DFT results

According to HSE06 hybrid DFT, Pb3STe2 [#71] (under biaxial strain of +1.5% in the (010) plane) (remark: doubtful) has a mean electron mass of 0.16 electron masses. At the HSE06 hybrid DFT level, Si2CN4 [#41] shows a mean electron mass of 0.93 electron masses. According to DFT (PBEsol), Mg8SSe7 [P3m1] has a mean electron mass of 0.20 electron masses. According to DFT (PBEsol), Y3Al3In2N8 [#10] has a mean electron mass of 0.68 electron masses.